DFT results

formula, system, functional, result
polar Pca2₁ phase of HfO₂ with 6.25 cat.% Te, "stress-free, one quasi-random Hf30Te2O64 cell", r2SCAN+rVV10, effective coordination of Te atoms 4.6; average bond distance of Te to its bonded neighbors 2.067 angstrom; effective coordination of Hf atoms 6.8; average bond distance of Hf to its bonded neighbors 2.134 angstrom; effective coordination of O atoms 3.4; average bond distance of O to its bonded neighbors 2.130 angstrom
polar Pca2₁ phase of Hf₀.₅Zr₀.₅O₂ with 3.12 cat.% Te, "stress-free, one quasi-random Zr16Hf15TeO64 cell", r2SCAN+rVV10, effective coordination of Te atoms 4.7; average bond distance of Te to its bonded neighbors 2.067 angstrom; effective coordination of Hf atoms 6.8; average bond distance of Hf to its bonded neighbors 2.134 angstrom; effective coordination of Zr atoms 6.8; average bond distance of Zr to its bonded neighbors 2.147 angstrom